ZnLiRbO2 in No. 119, (100) slab, t_film = 7.0 Å
functional: DFT-PBEsol
electron affinity χ: 2.6 eV

Ag2SrLi2P2 in No. 166, (10-11) slab, t_film = 11.0 Å
functional: DFT-PBEsol
electron affinity χ: 3.1 eV